First-principles data

| Compound | Space group | Theory | Remark | Formation energy [eV/atom] |
|---|---|---|---|---|
| orthorhombic TiCu$_{4}$Te$_{2}$S$_{2}$ | Fmm2 | PET-OMAD-S (machine-learned potential) | - | -0.4 |
| rhombohedral magnesium cadmium sulfide (Mg$_{4}$CdS$_{5}$) | R3m | PET-MAD-S 1.6 (machine-learned potential) | - | -1.5 |
| rhombohedral B$_{6}$C | R$\bar{3}$m | SCAN+rVV10 | - | -0.1 |
| tetragonal PtLaSiN | P4/nmm | PET-OMat-S (machine-learned potential) | - | -1.3 |
| Be2Ge2P3As | C2 | DFT-r2SCAN | - | -0.3 |
| trigonal Ag$_{2}$TeF$_{6}$ | P$\bar{3}$1m | DFT-r2SCAN | doubtful: it relaxed to a cell whose proportions differ from the given one's by over 8% | -1.7 |
| trigonal MgRbSbI$_{6}$ | P312 | SCAN+rVV10 | - | -1.1 |
| orthorhombic ZrAu intermetallic | Pmma | DFT-PBEsol | - | -0.6 |